## dititanium nitride in #136, Cr dissolved, chemical-potential range limited by precipitation of the pure elements or by vacancies forming spontaneously, without other compounds as competing phases
RPBE on r²SCAN geometries results
remark: the same calculation in r2SCAN missed its lab check
Ti-rich equilibrium activation enthalpy of diffusion via V_Ti, with its most stable site as the zero of energy: 5.55 eV
activation energy for Ti-vacancy-mediated diffusion at equilibrium under N-rich conditions, referenced to the most stable site: 3.77 eV

## TiB2 in P6/mmm, dissolved K, rich limits set by the pure elements or spontaneous vacancies, ignoring other compounds
optB86b-vdW on r²SCAN geometries results
remark: the same calculation in r2SCAN missed its lab check; may not be converged with the cell's size; this route is in doubt
Ti-rich equilibrium activation enthalpy of diffusion via V_Ti, with its most stable site as the zero of energy: 10.54 eV
activation energy for Ti-vacancy-mediated diffusion at equilibrium under B-rich conditions, referenced to the most stable site: 7.25 eV

## RuTi in Pm-3m, dissolved Y, rich limits set by the pure elements or spontaneous vacancies, ignoring other compounds
RPBE on r²SCAN geometries results
remark: the same calculation in r2SCAN missed its lab check; this route is in doubt
activation energy for Ti-vacancy-mediated diffusion at equilibrium under Ru-rich conditions, referenced to the most stable site: 4.16 eV
Ti-rich equilibrium activation enthalpy of diffusion via V_Ti, with its most stable site as the zero of energy: 5.64 eV